- CH3C(CH2)C(CH2)CH2 on the (10-15) surface of ruthenium: r2SCAN+rVV10//rev-vdW-DF2 (remark: the same calculation in rev-vdW-DF2 missed its lab check) ΔEf [CH4(g)/H2(g) reference] 3.38 eV
- ScOs3B4 in Cmcm, structure optimized with r2SCAN, axes chosen so that b > c > a: r2SCAN meta-GGA areal ballistic conductance for transport normal to the (001) plane 0.340 ×10¹⁵ S/m², areal ballistic conductance for transport normal to the (100) plane 0.311 ×10¹⁵ S/m², areal ballistic conductance for transport normal to the (010) plane 0.0690 ×10¹⁵ S/m², areal ballistic conductance for transport normal to the (110) plane 0.302 ×10¹⁵ S/m², areal ballistic conductance for transport normal to the (101) plane 0.317 ×10¹⁵ S/m², areal ballistic conductance for transport normal to the (011) plane 0.268 ×10¹⁵ S/m²
- the aqueous cleavage of the Ge-Si bond of Ge(SiH3)2(OH)-SiH3 (a cluster model of SiGe) by OH⁻, 3 further explicit waters, etchant at 1 mol/L, direct path with no adduct: LC-ωPBE-D3(BJ)/SMD//B3LYP-D4 (remark: this method missed its lab check; no saddle was found, so a constrained structure stands in for it) G(TS1) − G(separated reactants) at 25 °C (forming Ge–O and breaking Ge–Si with H transfer) 105.9 kJ/mol
- monoclinic ZrO2 in P21/c, Cu atom occupying a Zr lattice site, charge 0, spin 1/2, about C1 symmetry, nucleus: O with 2 Zr at 2.08 to 2.11 Å and 1 O at 2.38 Å, with the most spin: DD-PBE0 on HSE06 geometries isotropic ¹⁷O hyperfine constant A_iso -40.2 MHz, ¹⁷O anisotropic HFCC A_aniso (A∥ = A_iso + 2A_aniso) -118 MHz, ¹⁷O quadrupole coupling constant -13.0 MHz, Voronoi spin population of the atom 0.771 electrons
- bare (110) face of tungsten, reaction MoOCl4 → MoOCl3* + Cl* at a full inhibitor layer of 3-hexyne (bound by hexyne → C6H9* + ½ H2; 3.4 per nm²), less one molecule per cell,, 1.48 nm² surface unit cell, gas-phase pressure of 10 Pa: transition-state theory on rev-vdW-DF2//r2SCAN+rVV10 (remark: not checked against measurements; from a constrained structure, not a true saddle; with estimated vibrations) base-10 logarithm of the reactive sticking coefficient, 400 °C 0.0
- β-Si3N4, Fe interstitial defect, charge +2, spin 2, about Ci symmetry, nucleus: Fe with 6 N at 2.38 Å, part of the defect and with the most spin: DD-PBE0 on HSE06 geometries (remark: transition-metal guests' couplings missed their lab check; the orbital term is left out, and may be large) isotropic ⁵⁷Fe hyperfine coupling constant A_iso -16.2 MHz, axial component T of the ⁵⁷Fe hyperfine tensor (A∥ = a_iso + 2T) 5.78 MHz
- amorphous InGaZnO4 with a low mass density of 5.24 g cm⁻³, Zn atom (neighbours O at 1.89, 1.92, 2.05 and 2.08 Å; nearest metal In at 2.92 Å; 2.36 Å from the defect) at interstitial H (charge +1; as a hydroxyl; nearest metals Zn at 2.4 Å, In at 2.5 Å, In at 2.7 Å, In at 2.7 Å and Zn at 3.6 Å): r2SCAN meta-GGA (remark: not checked against measurements; a learned potential made the glass; without the cell's charged background, about 0.2 eV higher per unit of positive charge; with the core hole its sign may differ) ΔEB(Zn 1s, initial state) with respect to the pristine-film Zn average 0.03 eV, defect-induced initial-state shift in the Zn 1s binding energy of the same atom 0.60 eV
- Re grown pseudomorphically on Au(100), 1 ML thick: r2SCAN+rVV10 work function 5.34 eV, closest film–substrate contact to Au, first film layer 2.76 Å, Bader partial charge per atom in the first layer 0.29 e, unsigned Hirshfeld spin moment per atom in the outermost layer 0.90 Bohr magnetons, d-band center (εd) of the topmost layer relative to EF -0.84 eV
- Si–Br bond-breaking reaction in water between HF and the Si(SiH3)3–Br cluster model of halogen-etched Si, 1 M etchant, 2 more waters treated explicitly, associative channel: B3LYP-D4/C-PCM (remark: this method missed its lab check) ΔG(lower → upper point) at T = 25 °C using the barrier-determining pair from ωB97M-V 63.6 kJ/mol
- atomic O adsorbed on bare Ge(100), with buckled dimers (p(2×2)), coverage 0.78 per nm²: RPA@PBEsol//r2SCAN+rVV10 (remark: not checked against measurements; a bond of the surface opens) E_slab+ads − E_slab − E_ads,free -4.88 eV
- reaction SiF* + H* → HF* + Si* on Si/Ti-terminated Ti5Si3(0001): RPBE//rev-vdW-DF2 (remark: not checked against measurements; its magnetic state may differ from rev-vdW-DF2's; the program warned about an electronic state) energy change of the surface reaction, each species adsorbed on its own 2.12 eV
- alpha-quartz SiO2, Ga-H pair (Ga_Si–H_i), charge +1, spin 1/2, about C1 symmetry, nucleus: O with 2 Si at 1.59 to 1.64 Å, 2.53 Å from the atom with the most spin: HSE06 hybrid DFT (remark: HSE06, which gave the structure, may spread the hole too far) isotropic ¹⁷O hyperfine constant A_iso -13.0 MHz, ¹⁷O anisotropic HFCC A_aniso (A∥ = A_iso + 2A_aniso) -14.8 MHz, ¹⁷O quadrupole coupling constant -4.76 MHz, quadrupolar asymmetry parameter ηQ 0.41, Voronoi spin population of the atom 0.081 electrons, s-orbital spin population in the atom's PAW sphere 0.002 electrons
- the reaction Mo((CH3)3CN)2(N(CH3)2)2* → Mo((CH3)3CN)2(N(CH3)2)* + N(CH3)2* on Mo(110) precovered with 24.0 B per nm², 1.75 nm² cell: RPBE//rev-vdW-DF2 (remark: the search may have missed a lower arrangement of the layer; it binds differently on the clean surface) transition-state destabilization relative to the clean surface, both energies referenced to the gas (positive = less stable) -1.13 eV
- single Au atom on free-standing monolayer 1H-MoSe2 with a V_MoSe6 vacancy complex (one Mo and its six Se neighbours missing): RPBE on r2SCAN+rVV10 geometries (remark: the same calculation in r2SCAN+rVV10 missed its lab check; the empty opening is metastable) adsorption energy at the most stable site, relative to the isolated atom (positive = bound) 4.27 eV, relative energy of the deepest site (zero: adatom on pristine sheet) -3.94 eV
- hexagonal wurtzite AlN with a cation-site Hf fraction of 8.33% and an anion-site C fraction of 8.33%, zero pressure, one Al44Hf4C4N44 SQS: DFT-LDA (remark: the same calculation in r2SCAN+rVV10 missed its lab check) thickness-mode electromechanical coupling coefficient kt² 11.6 %
- tetragonal SrTiO3, vacancy-H pair (Va_Sr–H_i), charge 0, spin 1/2, about C1 symmetry, nucleus: Sr with 12 O at 2.56 to 2.93 Å, 2.93 Å from the atom with the most spin: DD-PBE0 on HSE06 geometries (remark: this charge is never the stable one; some of the distortion may be the host's own) ⁸⁷Sr quadrupole coupling e²Qq/h 15.3 MHz, Voronoi spin population of the atom -0.002 electrons